When a pair made of an interstitial carbon atom and an aluminum monovacancy in Al5Mo (R-3c, rhombohedral) (vacancy on the 18e Al site, in a hole beside the vacant site) is calculated with DFT (PBEsol) (remark: not checked against measurements), the defect formation energy relative to the lowest-energy C site at the Al-rich limit where a native defect becomes spontaneous is 1.22 eV, the defect formation energy relative to the lowest-energy C site at the Mo-rich limit where a native defect becomes spontaneous is 0.50 eV and the formation energy relative to the most stable C site, at the midpoint of the chemical potential range is 0.76 eV.
When a pair made of an interstitial carbon atom and a scandium monovacancy in ScSi (Cmcm, orthorhombic) is calculated with DFT (r2SCAN) (remark: not checked against measurements; only metastable, as the same atoms are lower as a pair), the defect formation energy relative to the lowest-energy C site at the Sc-rich limit where a native defect becomes spontaneous is 6.12 eV, the defect formation energy relative to the lowest-energy C site at the Si-rich limit where a native defect becomes spontaneous is 1.14 eV and the formation energy relative to the most stable C site, at the midpoint of the chemical potential range is 2.93 eV.
We ran RPBE on a pair made of an interstitial carbon atom and a zirconium monovacancy in Al3Zr (Pm-3m, cubic) (remark: not checked against measurements) and found that its defect formation energy relative to the lowest-energy C site at the Al-rich limit where a native defect becomes spontaneous is 0.06 eV, its defect formation energy relative to the lowest-energy C site at the Zr-rich limit where a native defect becomes spontaneous is 1.17 eV and its formation energy relative to the most stable C site, at the midpoint of the chemical potential range is 0.61 eV.